Simulation summary

MgTiN2 (space group R-3m), (10-110) surface, ending in N over MgTi by r²SCAN => N surface-atom displacement along the outward normal, referenced to the slab center -0.10 Å
tetragonal BCuS₂ (space group #122), (110) slab, terminated by S over CuB by r²SCAN => S surface-atom displacement along the outward normal, referenced to the slab center 0.31 Å
BaCaMgSbAs (space group Cmc21), (100) surface, ending in BaCaMgSbAs over BaCaMgSbAs by r2SCAN+rVV10 => Ca surface-atom displacement along the outward normal, referenced to the slab center -0.29 Å, Sb surface-atom displacement along the outward normal, referenced to the slab center 0.32 Å, Ba surface-atom displacement along the outward normal, referenced to the slab center -0.04 Å, Mg surface-atom displacement along the outward normal, referenced to the slab center -0.07 Å, As surface-atom displacement along the outward normal, referenced to the slab center -0.35 Å
orthorhombic CaIr₂O₆ (space group #62), (110) slab, terminated by O over O, O and O by r²SCAN => O surface-atom displacement along the outward normal, referenced to the slab center 0.66 Å
monoclinic Cu₂S₅Sr₂Zr (space group #12), (101̄) slab, terminated by Cu over S by r²SCAN => Cu surface-atom displacement along the outward normal, referenced to the slab center -0.32 Å
tetragonal Pt₂RhSb (space group #123), (001) slab, terminated by a half-occupied layer of RhSb over 2 Pt by r²SCAN => Rh surface-atom displacement along the outward normal, referenced to the slab center -0.28 Å, Sb surface-atom displacement along the outward normal, referenced to the slab center -0.19 Å
orthorhombic Bi₂O₆Se (space group #68), (110) slab, terminated by O over Bi by r²SCAN => O surface-atom displacement along the outward normal, referenced to the slab center -0.06 Å
orthorhombic Bi₂O₅Ti (space group #62), (100) slab, terminated by O over O and Bi by r²SCAN => O surface-atom displacement along the outward normal, referenced to the slab center -0.08 Å
Y7Pt2Se2 (space group Imm2), (100) surface, ending in Y7Pt2Se2 over Y7Pt2Se2 by r²SCAN => Pt surface-atom displacement along the outward normal, referenced to the slab center -0.24 Å
tetragonal niobium tetratelluride (space group #130), (110) slab, terminated by 2 Te over Te by r2SCAN+rVV10 => Te surface-atom displacement along the outward normal, referenced to the slab center 0.01 Å
CsYP2O7 (space group P21/c), (010) surface, ending in O over O, O and O by r²SCAN => O surface-atom displacement along the outward normal, referenced to the slab center 0.05 Å
NbNiGe (space group Pnma), (001) surface, ending in Nb over Ge by r²SCAN => Nb surface-atom displacement along the outward normal, referenced to the slab center -0.22 Å